rVV10 run on Sn2SSe [Amm2] finished: directional harmonic mean hole mass ⟨1/mh*⟩⁻¹ = 0.117 m0
PBEsol run on L12 trinickel silicide (remark: without LO-TO splitting) finished: top zone-centre optical mode = 339 cm⁻¹
SevenNet-l3i5 (machine-learned potential) run on cubic strontium titanate [Pm-3m, no. 221], +1% [111] uniaxial strain finished: elastic strain energy = 0.932 meV atom⁻¹, axial stress under uniaxial loading (tensile positive) = 2.432 GPa
GLLB-SC run on GeSi2 [I-4m2, no. 119] (remark: doubtful) finished: CBM effective mass = 0.28 m0
r²SCAN run on rubidium hexafluoromanganate(IV) [Fm-3m, no. 225], (111) in-plane biaxial strain of +1.6%, no out-of-plane cell relaxation finished: largest single-site spin moment (m_max) = 2.791 μ_B
PBE run on Zn3Ga2O6 [R3m] finished: CBM effective mass = 0.20 m0
r²SCAN run on LaIrGe3 [I4mm, no. 107], at 4 gigapascals (remark: without LO-TO splitting) finished: top zone-centre optical mode = 265 cm⁻¹
PBE run on Hg2PBr [R3m, no. 160], lattice fixed to that of Hg2PCl finished: near-Fermi-level density of states (DOS, window half-width ≈ 0.2 eV) = 0.099 states/eV per atom